{"formula": "trigonal Ir2Zn3", "sg": "P-3m1", "xc": "BEEF-vdW", "Hill shear modulus [GPa]": 44.20, "VRH Young's modulus [GPa]": 119.2, "C11 [GPa]": 198.2, "C12 [GPa]": 108.0, "C13 [GPa]": 71.48, "C33 [GPa]": 287.8}
{"formula": "K4OBr2", "sg": "I4/mmm", "xc": "r²SCAN", "remark": "without LO-TO splitting", "maximum zone-center phonon frequency (no LO-TO splitting) [1/cm]": 289}
{"formula": "MgZrIrAl", "sg": "F-43m", "xc": "SG4", "orientationally averaged effective hole mass (harmonic average) [m0]": 0.620, "Hill shear modulus [GPa]": 66.44, "VRH Young's modulus [GPa]": 173.8, "C11 [GPa]": 196.3, "C12 [GPa]": 128.3}
{"formula": "VTi3C2N2", "sg": "P4/mmm", "xc": "LDA", "calculated bandgap [eV]": 0.00}